DFT results

1. hydroxylated monoclinic HfO2(-111), with 2.3 terminal OH and 2.3 bridging OH per nm², reaction Mo(CO)6 → Mo(CO)5* + CO, 1.31 nm² cell: r2SCAN+rVV10 (remark: this method missed its lab check on barriers) reaction barrier from the adsorbed state 1.28 eV, saddle-point energy relative to the isolated reactants 0.34 eV